DFT results

Within HSE06 (relaxed in HSE06), interstitial O in amorphous InGaZnO4 (cooled at 3 K/ps) (at a site where it rests at charge 0 as a peroxide ion, with O bonded to Ga at 2.01 Å, In at 2.19 Å, In at 2.30 Å, and O bonded to Zn at 1.96 Å, In at 2.42 Å, Fermi level at the conduction band minimum, against ½O2) (remark: a learned potential made the glass; not checked against measurements, and a related check on crystals missed; one site in one model) is found to have a defect formation energy E^f[X^q] for q = 0 of 1.16 eV, a defect formation energy E^f[X^q] for q = -1 of 0.44 eV and a defect formation energy E^f[X^q] for q = -2 of -0.69 eV.
Within ωB97M-V//r2SCAN+rVV10, the reaction Hf(NMe2)2* + 2 F* → Hf vacancy + HfF2(NMe2)2(g) at a top Hf atom (originally bonded to 6 F; already out on the surface, 6.3 Å from its lattice site) on fluorinated monoclinic HfO2(-111), with 18.3 F per nm² (in a rebuilt form of the surface, 1.31 nm² cell) (remark: not checked against measurements; includes a rearrangement of the surface; the surface has many rebuilt forms, and lower ones may exist; the surface is metastable, as it has a lower form) is found to have an energy required for desorption of the etch product of 3.11 eV.
Within r2SCAN ΔSCF on r2SCAN+rVV10 geometries, a Si atom (in SiH2; bonded to 2 H, and to 2 O of the surface) of reacted SiH2I2 (split into SiH2 (on O) and 2 × I (on Ga)) on clean β-Ga₂O₃(010) surface (adsorbate coverage of 0.73 per nm²) (remark: its lab check passed, but had no case like this; the surface is metastable, as it has a lower form; other products may be lower) is found to have a Si 2p3/2 binding energy (referenced to the vacuum level of the adsorbate-free surface, calibrated to one measured line) of 108.01 eV.
the reaction TiBr4* → TiBr3* + Br* on Al-terminated γ-TiAl(110) precovered with 8.8 H per nm² (1.37 nm² cell) was studied in RPBE//rev-vdW-DF2, where its forward barrier E_a,fwd, referenced to the adsorbed reactant equals 0.30 eV, its transition-state energy relative to the gas-phase reactant equals -1.12 eV and its change in apparent activation energy relative to the clean surface, both measured from the gas phase equals -0.23 eV.
An In atom (bonded to 6 O at 2.09 to 2.32 Å) in amorphous In-Zn oxide (In:Zn = 1:2) (defect-free, quenched sample 5) was studied in LAK on r2SCAN geometries (remark: such values missed their lab check, which had only other elements; a learned potential made the glass), where its ¹¹⁵In nuclear quadrupole coupling constant (C_Q) equals -222 MHz.
Within HISS, an O vacancy with added H near the interface of amorphous Hf0.5Zr0.5O2 on amorphous SiO2 (0.3 Å into the amorphous Hf0.5Zr0.5O2 from interface 1) (remark: one site in one model; shallow levels aren't counted; the passivant doesn't stay bonded at the defect; includes a wider rearrangement of the stack; its depth differs with its charge) is found to have a lowest-formation-energy charge state with the Fermi level at the valence band edge of amorphous Hf₀.₅Zr₀.₅O₂ of 3 e and a stable charge state with the Fermi level at the conduction band minimum of a-Hf₀.₅Zr₀.₅O₂ of -1 e.
Within r2SCAN+rVV10, the W/o-Hf₀.₅Zr₀.₅O₂/W stack in short circuit ((001)-oriented Pca2_1 film, (110)-oriented metal) (8 cation planes thick, ordered alloy, bcc W strained to fit the film, abrupt single-domain model, polarization counted from cubic fluorite, with Nb in place of the metal of the electrode's first plane at its top interface, polarized toward the top interface, at the interface that the polarization points toward) (remark: not checked against measurements; the film reconstructed here) is found to have an interplanar distance from the film's interfacial cation layer to the nearest electrode plane of 2.67 Å, a buckling of the first electrode layer of 0.45 Å, a net Bader charge on the half of the electrode adjacent to the interface of 2.09 e/nm², a Bader atomic charge averaged over the film's outermost O atoms of -1.35 e and a height of the film's outermost O atom relative to its last cation plane of 1.28 Å.
a bilayer of HfSSe (Se-Hf-S from the bottom) on HfS2 in AbC CaB stacking (sites lettered from the bottom, anions in capitals, strained to a common lattice) was studied in LDA (remark: not checked against measurements), where its stacking energy relative to AbC AbC equals 77.29 meV per unit cell, its spacing of the atomic planes bounding the van der Waals gap equals 3.458 Å and its electrostatic potential step Δφ across the slab (vacuum above minus below) equals 83.7 mV.
gaseous ZrH(vinyl)3 (name: hydridotrivinylzirconium) was studied in ωB97M-V//ωB97X-D3(BJ), where its cation energy change on optimisation from the neutral molecule's geometry (cation isomerises) equals -3.40 eV.
Within DD-r2SCAN, a zirconium-on-aluminum substitution complexed with a zirconium-on-aluminum substitution in aluminum nitride (charge-state-specific ground-state geometry) (remark: the spin is unsure; not checked against measurements) is found to have a lowest principal elastic dipole moment at charge 0 (positive sign: defect expands the lattice) of 12.1 eV, a P_2 (q = 0), elastic dipole tensor eigenvalue with P_1 ≤ P_2 ≤ P_3 (positive for expansion) of 32.6 eV and a maximum eigenvalue of the elastic dipole tensor P_ij for q = 0 (positive = expansive) of 33.3 eV.
an Al vacancy near the interface of a Si₃N₄ layer on the polar faces of Al₀.₂₅Ga₀.₇₅N (1.4 Å into the Al₀.₂₅Ga₀.₇₅N from interface 2 (N-face (0001̄) Al₀.₂₅Ga₀.₇₅N against Si₃N₄), site bonded to 4 N) was studied in HSE06 (remark: one site in one model; includes a wider rearrangement of the stack; not converged with the cell's size; a broken-symmetry spin state; this method missed its lab check), where its U_eff = E(q+1) + E(q−1) − 2E(q) at q = -1 equals 0.18 eV.
An ordered monolayer of the carboxylic acid C12H24O2 (R-COOH → RCOO* + H*, R = undecyl, H* on a surface anion) on uncovered (101̄0) surface of hexagonal wurtzite-type ZnO (2.98 molecules/nm², 1 per cell) was studied in r2SCAN+rVV10 on rev-vdW-DF2 geometries (remark: not checked against measurements), where its reaction energy per molecule relative to the uncoated surface and gas-phase molecules (negative = favorable) equals -3.34 eV.